Simulation summary

Calculations on As substituting for Se (site 5 of 5) in Mg₂Cd₄Se₅Te (P1, No. 1) (site fraction 1/20) with r²SCAN+D3(BJ)-ATM (remark: doubtful: it includes the strain energy of another functional's geometry) yield a substitution energy of 2.53 eV. With DFT-r2SCAN, we obtain for Sn substituting for Ca in titanite-type CaGe2O5 (C2/c) (1 in 4) a substitution energy of 5.53 eV. Calculations on Si substituting for Sn in IrSn (P3̄m1, No. 164) (site fraction 1/18) with DFT-r2SCAN yield a substitution energy of -0.76 eV. Calculations on As substituting for Si in HfPtSi (Pnma) (1 in 8) with DFT-r2SCAN yield a substitution energy of 0.78 eV. Calculations on Na substituting for Ag in chalcopyrite AgAlSe2 (I-42d) (1 in 10) with DFT-PBEsol yield a substitution energy of -1.55 eV. Calculations on Te substituting for Br in CuGaBr4 (I-4) (1 in 20) with DFT-r2SCAN yield a substitution energy of 1.67 eV. With DFT-HSE06, we obtain for Pb substituting for Al (next to 9 Al and 3 Cr) in CrAl₅ (C2/c, No. 15) (site fraction 1/30) (remark: doubtful: it includes the strain energy of another functional's geometry) a substitution energy of -0.21 eV. Calculations on Hg substituting for In (site 7 of 8) in ordered InP₀.₅As₀.₃₇₅Sb₀.₁₂₅ (Cm, No. 8) (site fraction 1/16) with PET-OMat-S+D3(BJ) (machine-learned potential) yield a substitution energy of 0.93 eV. Calculations on Ge substituting for P in H₆PNO₄ (I4̄2d, No. 122) (site fraction 1/4) with mBEEF (remark: doubtful: the cell's symmetry or starting geometry may have kept it from a lower structure) yield a substitution energy of 4.14 eV. With PET-OMat-S (machine-learned potential), we obtain for Ti substituting for Sc in SrScSb (P4/nmm, No. 129) (site fraction 1/8) a substitution energy of 0.63 eV. With r²SCAN+D3(BJ), we obtain for N substituting for S (site 1 of 8) in Hf₂ZrNbS₈ (P3m1, No. 156) (site fraction 1/24) a substitution energy of 1.72 eV. With DFT-HSE06, we obtain for Se substituting for O (site 1 of 3) in ZnSiO₃ (Ibam, No. 72) (site fraction 1/24) a substitution energy of 3.58 eV.